DFT results

At the derived from a search for surface states (r2SCAN) level, BeSi4O9 in C2 (remark: may differ on a face or cut of like energy; a learned potential puts a cut that couldn't be used 0.95 J/m² lower) shows a bulk bandgap retention at the surface with a semilocal functional of 34 %.
At the derived from a search for surface states (r2SCAN) level, Ba2(SO4)2·H2O in P2_1/m shows a bulk bandgap retention at the surface with a semilocal functional of 89 %.
According to derived from a search for surface states (r2SCAN), chalcopyrite MgSiAs2 (remark: may differ on a face or cut of like energy) has a bulk bandgap retention at the surface with a semilocal functional of 71 %.
At the derived from a search for surface states (r2SCAN) level, ordered In0.5Al0.5P in P-4m2 (remark: may differ on a face or cut of like energy) shows a bulk bandgap retention at the surface with a semilocal functional of 65 %.
At the derived from a search for surface states (r2SCAN) level, In2AlP3 in Imm2 (remark: may differ on a face or cut of like energy) shows a bulk bandgap retention at the surface with a semilocal functional of 89 %.
According to derived from a search for surface states (r2SCAN), Sr2(AsO4)Cl in P21/c (remark: may differ on a face or cut of like energy) has a bulk bandgap retention at the surface with a semilocal functional of 99 %.
At the derived from a search for surface states (r2SCAN) level, ZnAl2As2Te in Pca2_1 shows a bulk bandgap retention at the surface with a semilocal functional of 100 %.
According to derived from a search for surface states (r2SCAN), ZrTe3O8 in Ia-3 (remark: a learned potential puts a cut that couldn't be used 0.10 J/m² lower; the crystal distorts in a learned potential) has a bulk bandgap retention at the surface with a semilocal functional of 78 %.
At the derived from a search for surface states (r2SCAN) level, SrBePH in P3m1 shows a bulk bandgap retention at the surface with a semilocal functional of 82 %.
According to derived from a search for surface states (r2SCAN), CdZnSi2As4 in I-4 (remark: may differ on a face or cut of like energy) has a bulk bandgap retention at the surface with a semilocal functional of 60 %.
According to derived from a search for surface states (r2SCAN), Cu3Ga3Si5P8S4 in P1 (remark: may differ on a face or cut of like energy; a learned potential puts a cut that couldn't be used 0.08 J/m² lower) has a bulk bandgap retention at the surface with a semilocal functional of 10 %.
At the derived from a search for surface states (r2SCAN) level, Be2SeS in P63mc shows a bulk bandgap retention at the surface with a semilocal functional of 89 %.
According to derived from a search for surface states (r2SCAN), CuAlSi2P4 in I-4 (remark: may differ on a face or cut of like energy) has a bulk bandgap retention at the surface with a semilocal functional of 22 %.
At the derived from a search for surface states (r2SCAN) level, CdAl2P4H4 in I-4 shows a bulk bandgap retention at the surface with a semilocal functional of 86 %.
At the derived from a search for surface states (r2SCAN+rVV10) level, MgBe4Se2S3 in P3m1 shows a bulk bandgap retention at the surface with a semilocal functional of 90 %.
At the derived from a search for surface states (r2SCAN) level, Sr5(AsO4)3F in P6_3/m shows a bulk bandgap retention at the surface with a semilocal functional of 96 %.
According to derived from a search for surface states (r2SCAN), CaGaAl3O7 in C2 has a bulk bandgap retention at the surface with a semilocal functional of 100 %.
At the derived from a search for surface states (r2SCAN) level, Mg6As3P in Ia-3 shows a bulk bandgap retention at the surface with a semilocal functional of 96 %.
According to derived from a search for surface states (r2SCAN), Hf2N2Te in P4_2/nmc has a bulk bandgap retention at the surface with a semilocal functional of 92 %.
At the derived from a search for surface states (r2SCAN+rVV10) level, AgMgBeAlTe4 in Pc (remark: may differ on a face or cut of like energy) shows a bulk bandgap retention at the surface with a semilocal functional of 100 %.
At the derived from a search for surface states (r2SCAN+rVV10) level, AgCuMgSiTe4 in Pc shows a bulk bandgap retention at the surface with a semilocal functional of 94 %.
According to derived from a search for surface states (r2SCAN+rVV10), Mg9Sb2AsN3 in P-3m1 (remark: may differ on a face or cut of like energy) has a bulk bandgap retention at the surface with a semilocal functional of 81 %.
At the derived from a search for surface states (r2SCAN) level, MgGa2Te4 in I-4 shows a bulk bandgap retention at the surface with a semilocal functional of 68 %.
According to derived from a search for surface states (r2SCAN+rVV10), Ca2SbI in R-3m (remark: may differ on a face or cut of like energy) has a bulk bandgap retention at the surface with a semilocal functional of 100 %.